* InNi₂O₄ (I4₁/amd, #141), point defect S_O, 1 in 16: DFT (PBEsol) density of states within about 0.4 eV of the Fermi level 0.420 states/eV per atom, spin polarisation near the Fermi level 64.30 %, net spin moment of the cell 11.79 μB, largest spin moment on one atom 1.426 μB
* Au₄Ga₃Y₂Zn (P-4m2, #115), neutral point defect Va_Au (site 3 of 3), 30-atom cell: hybrid DFT (HSE06) density of states within about 0.4 eV of the Fermi level 0.425 states/eV per atom
* Nb₁₂PtSn₃ (Pmmm, #47), neutral point defect Va_Sn (site 1 of 2), 32-atom cell: r²SCAN+SOC density of states within about 0.4 eV of the Fermi level 1.053 states/eV per atom
* AlMg₃Sr₄ (P4/mmm, #123), neutral point defect Va_Mg (8-fold site), 32-atom cell: DFT (PBEsol) density of states within about 0.4 eV of the Fermi level 0.784 states/eV per atom
* RhAg7 (Fm-3m), Zn substituting for Ag (next to 12 Ag), 14.3% Zn: DFT (LDA) density of states within about 0.4 eV of the Fermi level 0.429 states/eV per atom
* Nb2AlC MAX phase (P63/mmc), Ge substituting for C, 1 in 8: optB88-vdW density of states within about 0.4 eV of the Fermi level 0.417 states/eV per atom
* Ag₅Al₇ (Pm, #6), point defect Au_Ag (site 4 of 5), 1 in 10: AM05 density of states within about 0.4 eV of the Fermi level 0.321 states/eV per atom
* Mo₃Ni (Pm-3n, #223): optB88-vdW density of states within about 0.4 eV of the Fermi level 1.089 states/eV per atom
* Nb₃S₄ (P-3m1, #164), point defect Mo_Nb (site 1 of 2), 1 in 12: r²SCAN+D3(BJ) density of states within about 0.4 eV of the Fermi level 0.322 states/eV per atom
* Au₄In₄SbSn₃ (P1, #1), neutral point defect Sb_In (next to 4 Au, 3 In and 3 Sn), 36-atom cell: hybrid DFT (HSE06) density of states within about 0.4 eV of the Fermi level 0.342 states/eV per atom
* TiNbGaC (P63mc), neutral Ga interstitial, 32-atom cell: DFT (PBEsol) density of states within about 0.4 eV of the Fermi level 0.371 states/eV per atom
* ordered ScAs₀.₅Sb₀.₅ (P4/mmm, #123): hybrid DFT (HSE06) density of states within about 0.4 eV of the Fermi level 0.105 states/eV per atom
* TaPt2Se6 (P-3m1), Nb substituting for Ta, 1 in 4: DFT (r2SCAN) density of states within about 0.4 eV of the Fermi level 0.244 states/eV per atom
* CaIn₈Ir₂Sr (Pmm2, #25): DFT (PBEsol) density of states within about 0.4 eV of the Fermi level 0.281 states/eV per atom, energy of mixing from SrIrIn4 and CaIrIn4 in the Pmma structure 1.433 meV/atom
* Au₃BaSi (R3, #146), neutral point defect Va_Au, 35-atom cell: hybrid DFT (HSE06) density of states within about 0.4 eV of the Fermi level 0.276 states/eV per atom
* tungsten (Pm-3n, #223), point defect Zr_W (12-fold site), 1 in 32: DFT (PBEsol) density of states within about 0.4 eV of the Fermi level 0.481 states/eV per atom